Crystal & Case & Functional & Remark & d$_{avg}$ of the bonds involved in the stretching mode [Å] \\
\hline
Si(100)-(2×1), with one NH2 and one H on each dimer, and every NH2 on the same side of the row & band of the Si-H stretch of SiH bonded to three Si (2 modes per cell) at the reacting site after the step N-H* + MoO2Cl2 → N-MoO2Cl* + HCl, 1.2 nm² cell & rev-vdW-DF2 & the product may have lower forms & 1.504 \\
(101)-oriented alpha-cristobalite SiO$_{2}$ with 4.9 Q3 Si-OH surface sites per nm² & band of the C-C stretch of CH bonded to two C and Hf (mixed with the rock of CH3 bonded to N; skeletal bend at Hf bonded to five C, two N and O; the lower in wavenumber of 2 such; one mode per cell) at the reacting site before the step O-Hf(C5H5)(NMe2)2* → O-HfH(C5H5)(NMe2)* + MeN=CH2 (earlier: HfCp(NMe2)3 binds at O-H and loses NMe2 as HNMe2), 1.6 nm² cell & PBEsol & - & 1.419 \\
β-Si3N4(0001) with 6.0 NH2 and 6.0 NH per nm² & band of the antisymmetric C-H stretch of CH3 bonded to N (2 modes per cell) at the reacting site after the step N-H* + SiMe2(NMe2)2 → N-SiMe2(NMe2)* + HNMe2, 1.5 nm² cell & PBEsol & the product may have lower forms & 1.103 \\